First-principles data

Task: estimate the hybrid DFT (HSE06) result for RbBS₃ (P2₁/c, monoclinic).
Answer: theoretical band gap 3.46 eV

Q: What does DFT (r2SCAN) give for Ba₄O₃ (310) (Pm3̄m, cubic)?
A: The specific surface energy is 0.37 J/m^2.

Q: What does DFT (r2SCAN) give for HfMnCuS₄ (Imma, orthorhombic) (remark: the magnetic order is undecided)?
A: The largest local moment is 3.76 μ_B, the saturation magnetisation μ_0M_s is 0.00 T, the magnitude of the spin polarisation P at the Fermi energy is 0.00 % and the energy gain of the FM state over the most stable alternative spin configuration is -2 meV per magnetic atom.

Task: estimate the DFT (r2SCAN) result for Pd₃KO₄ (Pm3̄n, cubic).
Answer: magnetization M 0.00 Bohr magnetons per atom

Task: estimate the DFT (r2SCAN) result for AlBiTeO₆ (P312, trigonal).
Answer: volumetric mass density 6.81 g cm⁻³, E_hull (compound itself excluded from the hull) -12 meV per atom and E_coh per atom 4.63 eV atom⁻¹

Task: estimate the DFT (r2SCAN) result for Na3VO4 (Pmn21).
Answer: V/N 14.7 Å³ per atom

Q: What does DFT (r2SCAN) give for Au₂SrS₂ (I4₁/amd, tetragonal)?
A: The magnetization M is 0.00 Bohr magnetons per atom.

Task: estimate the hybrid DFT (HSE06) result for Ruddlesden-Popper Sr2TiO4 (I4/mmm).
Answer: magnetization M 0.00 Bohr magnetons per atom

Task: estimate the the study of adsorption in BEEF-vdW (on RPBE's structures) result for PtScGe (101) (Pnma, orthorhombic).
Answer: σ_BEEF-vdW(ΔE_ads(H)) 0.23 eV, BEEF-vdW ensemble standard deviation of the CH₃ adsorption energy 0.23 eV and BEEF-vdW ensemble spread of the difference between the H* and CH₃* binding energies 0.08 eV

Q: What does r2SCAN+rVV10 give for ZnMg₄Se₅ (110) (Cmc2₁, orthorhombic)?
A: The specific surface energy is 0.57 J/m^2.

Task: estimate the r2SCAN+rVV10 result for CdCuAgSiSe₄ (Pc, monoclinic).
Answer: volumetric mass density 5.52 g cm⁻³, E_hull (compound itself excluded from the hull) 12 meV per atom and E_coh per atom 3.47 eV atom⁻¹

Task: estimate the DFT (r2SCAN) result for a dilute Pd solute in Ti8C2N3 (C2/m).
Answer: enthalpy of solution of Pd 1.23 eV, solution enthalpy ΔH_sol of Pd at the solid solubility limit 2.13 eV and ΔV per Pd atom 0.7 Å³

Q: What does DFT (r2SCAN) give for ZnPtPr₂ (Fm3̄m, cubic)?
A: The heat of formation is -0.68 eV atom⁻¹.

Q: What does band alignment in G0W0 (on r2SCAN's bands) give for Al₃ScN₄ (100) (Amm2, orthorhombic)?
A: The G₀W₀ ionization energy (IE) of the lowest-energy facet is 6.35 eV and the E_vac − E_CBM (G0W0, most stable face) is 1.78 eV.

Q: What does DFT (r2SCAN) give for Re₅Y₁₂C₁₅ (P6̄2m, hexagonal) (remark: the magnetic order is undecided)?
A: The magnetization M is 0.02 Bohr magnetons per atom.

Q: What does r2SCAN+D4 give for alpha-MoO3 (Pnma)?
A: The shear modulus of elasticity is 45 GPa and the Young modulus is 106 GPa.

Task: estimate the DFT (r2SCAN) result for AgV₁₅C₈ (Cm, monoclinic).
Answer: shear modulus of elasticity 116 GPa and Young modulus 296 GPa

Q: What does DFT (r2SCAN) give for Ag₂Te₄O₁₁ (P1̄, triclinic)?
A: The separation between the STH level and the top of the valence band is 1.36 eV, the self-trapping energy for holes is 0.66 eV and the O-centered hole polaron level depth is 0.00 eV.

Task: estimate the r2SCAN+rVV10 result for PdCs₃Br₅ (100) (P4/mbm, tetragonal).
Answer: specific surface energy 0.19 J/m^2

Task: estimate the the study of a defect (r2SCAN+rVV10, against HSE06's band edges) result for Mg at the In position (Mg_In) in beta-InSe.
Answer: formation energy of the defect with the Fermi level at mid-gap, under growth conditions that favour it 1.15 eV

Task: estimate the DFT (r2SCAN) result for SnPd₆SbTe (I4mm, tetragonal).
Answer: shear modulus of elasticity 38 GPa and Young modulus 102 GPa

Task: estimate the hybrid DFT (HSE06) result for V₃NbO₈ (Cmmm, orthorhombic).
Answer: theoretical band gap 1.55 eV

Q: What does DFT (r2SCAN) give for ZnCo₂Hf₂ (P4/mbm, tetragonal)?
A: The shear modulus of elasticity is 60 GPa and the Young modulus is 156 GPa.

Q: What does r2SCAN+rVV10 give for Pb₂Rb₂Ge₂O₇ (P3̄m1, trigonal)?
A: The shear modulus of elasticity is 27 GPa and the Young modulus is 68 GPa.

Q: What does r2SCAN, against HSE06's band edges give for a Ti substitutional (Ti_Ge) in diamond-cubic Ge?
A: The acceptor CTL w.r.t. VBM is 0.69 eV and the deepest defect level measured from the nearest band edge is 0.08 eV.

Q: What does DFT (r2SCAN) give for the (100) surface of ZnTe (F-43m)?
A: The specific surface energy is 0.45 J/m^2.
When ZnTe (F-43m) is measured, the surface energy is 0.56 J/m² ((110) face, fracture energy, fracture experiments).

Q: What does DD-RSH-CAM with spin-orbit coupling give for orthorhombic inverse perovskite Ca₃GeO (Pnma, orthorhombic)?
A: The theoretical excess of the smallest direct bandgap over the fundamental bandgap at the DD-RSH-CAM level is 0.00 eV.

Q: What does DFT (r2SCAN) give for V₄₇MgN₂₄ (Cm, monoclinic)?
A: The heat of formation is -1.07 eV atom⁻¹.

Q: What does DFT (LDA) give for TlSc₃B (Pm3̄m, cubic)?
A: The volumetric mass density is 6.06 g cm⁻³, the E_hull (compound itself excluded from the hull) is 114 meV per atom and the electronic density of states at the Fermi level N(EF) is 0.96 per eV per atom.

Q: What does DFT (r2SCAN) give for AlIn₃O₆ (R3̄, rhombohedral)?
A: The volumetric mass density is 6.57 g cm⁻³, the E_hull (compound itself excluded from the hull) is 25 meV per atom and the E_coh per atom is 4.96 eV atom⁻¹.

Task: estimate the DFT (r2SCAN) result for Nb₂CdPb₃O₉ (Cm, monoclinic).
Answer: ε_elec from r2SCAN 5.52

Task: estimate the DFT (r2SCAN) result for MoB (I4₁/amd, tetragonal).
Answer: energy of hydrogen adsorption with the regularized-restored SCAN (r²SCAN) functional -0.23 eV, r2SCAN Ead(OH) -0.56 eV and r2SCAN adsorption energy of H relative to that of OH 0.32 eV